hafnium silicide (HfSi2) (space group Cmcm, orthorhombic), (110) slab, C49 structure, axes c < a < b, 17.7 Å slab, cut between atomic planes 0.70 Å apart, with Si outermost on both sides, reconstructed in a cell of 3.64 × 15.05 Å, on one of the slab's two faces, for the Si atom 1.45 Å below the outermost atom | DFT-r2SCAN (remark: r2SCAN probably overstates the clean faces' magnetism; may depend on the slab's thickness; the slab may have begun to change phase, so it may depend on the thickness) | Bader charge -0.59 e | shortest Si-Si distance 2.366 Å | atomic magnetic moment 0.00 μB